compound	case	functional	remark	stable charge with the Fermi level at the VBM of orthorhombic HfO2 [e]	stable charge with the Fermi level at the CBM of orthorhombic HfO2 [e]
O vacancy near the interface of orthorhombic HfO2(100) on amorphous SiO2	site in the amorphous SiO2 film, 1.9 Å off interface 1, CN = 2 (Si)	HSE06 hybrid DFT	one site in one model; shallow levels aren't counted; the defect moves or rebonds away from this site	2	0.00